Calculated properties

Formula & Symmetry & Theory & Result \\
\hline
MgTeMoO$_{6}$ & P2$_{1}$2$_{1}$2 & rev-vdW-DF2 & median ħω of optical transitions 6.525 eV \\
MgSbSe$_{3}$ & R-3 & rev-vdW-DF2 & median ħω of optical transitions 2.996 eV \\
Ag$_{2}$CdSnTe$_{3}$Se & Cm & M06-2X & median ħω of optical transitions 7.047 eV \\
chalcopyrite copper gallium sulfide & - & PBEsol & median ħω of optical transitions 4.811 eV \\
ytterbium oxyselenide (Yb$_{2}$O$_{2}$Se) & P-3m1 & EV93 & median ħω of optical transitions 7.302 eV \\
CuAg$_{3}$Hg$_{2}$Si$_{2}$Se$_{4}$Te$_{4}$ & C2 & HSE06 & median ħω of optical transitions 4.453 eV \\
Sn2Ge2STe3 & Cm & PBEsol & median ħω of optical transitions 1.405 eV \\
SrIn2O4 & P21/m & r²SCAN & median ħω of optical transitions 8.784 eV \\
silica (SiO$_{2}$) & P1 & PBEsol & median ħω of optical transitions 12.87 eV \\
lead metastannate (PbSnO$_{3}$) & C2/m & r²SCAN & median ħω of optical transitions 6.883 eV \\
silicon phosphide (SiP) & Pnnm & MS-B86bl & median ħω of optical transitions 4.339 eV \\
K$_{2}$TeCl$_{4}$I$_{2}$ & I4/mmm & mBJ & median ħω of optical transitions 5.099 eV \\
NaTePO$_{5}$ & P-1 & PBEsol & median ħω of optical transitions 7.974 eV \\
Cs$_{2}$LiAgBrCl$_{3}$ & Pmm2 & M11 & median ħω of optical transitions 16.31 eV \\
K$_{3}$Na$_{3}$Cd$_{3}$SnPb$_{2}$S$_{12}$ & C2 & HSE06 & median ħω of optical transitions 6.497 eV \\
Na-Ti-Ir-Sn compound NaTiIrSn & F-43m & r²SCAN & median ħω of optical transitions 3.005 eV \\
KNaAg2I4 & I222 & PBEsol & median ħω of optical transitions 5.731 eV \\
K$_{2}$LiAgTiS$_{4}$ & P1 & M11 & median ħω of optical transitions 11.96 eV \\
WTeO$_{6}$ & R-3 & SCAN & median ħω of optical transitions 5.559 eV \\
CsH$_{2}$I & Pmmn & PBEsol+D3(BJ) & median ħω of optical transitions 7.245 eV \\
BeHg$_{2}$PbS$_{4}$ (beryllium mercury lead sulfide) & P-42m & HSE06+BSE & median ħω of optical transitions 4.213 eV \\
Zn$_{2}$SbPI$_{2}$ & Pm & rev-vdW-DF2 & median ħω of optical transitions 4.102 eV; enthalpy of mixing ΔH$_{mix}$ from the Cmcm end members ZnSbI and ZnPI 10.52 meV per atom \\
Tl3AgH4 & Imm2 & EV93 & median ħω of optical transitions 3.263 eV \\
Ga$_{2}$AlB$_{2}$P$_{5}$ & Cm & HSE06 & median ħω of optical transitions 5.783 eV \\
cadmium pyroniobate (Cd$_{2}$Nb$_{2}$O$_{7}$) & C2/m & HSE06+BSE & median ħω of optical transitions 7.429 eV \\
BeAg2SiTe4 & I-4 & HSE06+BSE & median ħω of optical transitions 4.058 eV \\
cubic potassium tantalate & - & r²SCAN & median ħω of optical transitions 6.640 eV \\
zinc selenide (ZnSe) & P4$_{2}$/mnm & AM05 & median ħω of optical transitions 5.082 eV \\
β-zinc pyrovanadate & - & HSE06 & median ħω of optical transitions 7.115 eV \\
Cu$_{4}$TiTe$_{4}$ (copper titanium telluride) & I-42m & r²SCAN & median ħω of optical transitions 2.710 eV \\
Na2TiF6 & P-31m & r²SCAN & median ħω of optical transitions 9.497 eV \\
Sc2SbAsO8 & P-1 & M06-HF & median ħω of optical transitions 18.93 eV \\